DFT results

At the r2SCAN meta-GGA level, AlBN$_2$ [No. 26] (ε = +3% along [100], all other strain components zero) (remark: doubtful) shows a hole effective mass (harmonic mean over directions) of 0.973 m₀. At the PW91 level, Zn$_2$SSe [No. 156] (+2% (0001) biaxial strain) shows a hole effective mass (harmonic mean over directions) of 0.340 m₀. At the PBE+D3(BJ) level, Rb$_3$LiGe$_4$ [No. 62] (remark: doubtful) shows a hole effective mass (harmonic mean over directions) of 0.625 m₀. At the r2SCAN+D3(BJ) level, cubic CsPbCl3 [Pm-3m] shows a hole effective mass (harmonic mean over directions) of 0.206 m₀. At the r2SCAN meta-GGA level, β-silicon nitride (under 6 GPa) shows a hole effective mass (harmonic mean over directions) of 1.001 m₀. At the r2SCAN meta-GGA level, sodium orthovanadate [No. 121] (remark: doubtful) shows a hole effective mass (harmonic mean over directions) of 6.963 m₀. According to PBE+D3(BJ), sodium aluminate [No. 160] (under 4.5 GPa) (remark: doubtful) has a hole effective mass (harmonic mean over directions) of 1.267 m₀. According to DFT (PBE), In2GaAlSe6 [Cm] has a hole effective mass (harmonic mean over directions) of 0.575 m₀. According to DFT (PBE), SnGeSiN4 [Pm] (remark: doubtful) has a hole effective mass (harmonic mean over directions) of 1.678 m₀. At the PBE+D4 level, HgZn3S2Se2 [P3m1] shows a hole effective mass (harmonic mean over directions) of 0.245 m₀, a shear modulus (VRH average) of 23.64 GPa, a Hill-averaged Young's modulus of 63.07 GPa, a c$_{11}$ of 94.07 GPa and a c$_{12}$ of 49.26 GPa. At the DFT (PBE) level, CuMnO$_2$ [No. 2] (under 4.5 GPa) (remark: doubtful) shows a hole effective mass (harmonic mean over directions) of 3.631 m₀. At the mBJ level, SbPbBiO$_6$ [No. 149] shows a hole effective mass (harmonic mean over directions) of 0.758 m₀. At the DFT (PBE) level, La$_2$ScAlO$_6$ [No. 123] shows a hole effective mass (harmonic mean over directions) of 0.753 m₀. At the GLLB-SC level, SiWO$_5$ [No. 6] (+1% (001) biaxial strain) (remark: doubtful) shows a hole effective mass (harmonic mean over directions) of 5.059 m₀. At the r2SCAN meta-GGA level, YSc$_3$InN$_5$ [No. 160] shows a hole effective mass (harmonic mean over directions) of 0.419 m₀. At the DFT-LDA level, LaInTe$_3$ [No. 156] (remark: doubtful) shows a hole effective mass (harmonic mean over directions) of 0.461 m₀. According to DFT-LDA, Ge$_4$SSe$_2$Te [No. 6] has a hole effective mass (harmonic mean over directions) of 0.259 m₀. At the DFT (PBE) level, a 2D form of HfZrN$_2$Br$_2$ (uniaxially strained in-plane by +3%, normal to a shortest lattice vector) shows a hole effective mass (harmonic mean over directions) of 1.271 m₀. At the DFT (PBE) level, scheelite-type silver pertechnetate (under 3 GPa) shows a hole effective mass (harmonic mean over directions) of 2.078 m₀. At the DFT (PBE) level, KSbV$_2$O$_8$ [No. 148] (remark: doubtful) shows a hole effective mass (harmonic mean over directions) of 5.545 m₀. At the WC level, CdZn$_3$Te$_4$ [No. 8] (-2.25% (001) biaxial strain) shows a hole effective mass (harmonic mean over directions) of 0.191 m₀, an E$_{strained}$ − E$_{unstrained}$ of 6.441 meV/atom and a mean in-plane stress (negative in compression) of -1.542 GPa. At the DFT (PBEsol) level, SiCO4 [C2] (at 7.5 GPa) (remark: doubtful) shows a hole effective mass (harmonic mean over directions) of 6.223 m₀. At the DFT-LDA level, NaRb$_3$H$_4$ [No. 47] (ε = +1% along [010], all other strain components zero) shows a hole effective mass (harmonic mean over directions) of 0.626 m₀. At the DFT (PBE) level, Cs$_4$TiGeCl$_{12}$ [No. 166] (remark: doubtful) shows a hole effective mass (harmonic mean over directions) of 2.645 m₀.